Simulation summary

Ca2Pd9Bi in P4/mmm by hybrid DFT (HSE06) => density of states within about 0.4 eV of the Fermi energy 0.357 states/eV per atom
Ta4AlC3 in P63/mmc, Cd substituting for Al, 16.7% Cd by hybrid DFT (HSE06) => density of states within about 0.4 eV of the Fermi energy 0.238 states/eV per atom
VWTaC3 in P3m1, Ti_V center, sublattice concentration 1/4 by r2SCAN-L => density of states within about 0.4 eV of the Fermi energy 0.448 states/eV per atom
Ca3Cu2O5 in Immm, neutral O_i center, 50-atom supercell by AM05 => density of states within about 0.4 eV of the Fermi energy 0.209 states/eV per atom